Calculated properties

compound	case	functional	remark	mean length of the stretching bonds [Å]
α-cristobalite SiO2(101) slab bearing 4.9 single silanols (≡Si-OH) per square nanometer of surface	band of the C-O stretch of CO bonded to Ru (the lower in wavenumber of 2 such; one mode per cell) at the reacting site after the step O-Ru(C5H5)(CO)2* + H2O → O-Ru(OH)(CO)2* + CpH (earlier: RuCpEt(CO)2 binds at O-H and loses Et as C2H6), 1.6 nm² cell	DFT (PBEsol)	the product may have lower forms	1.155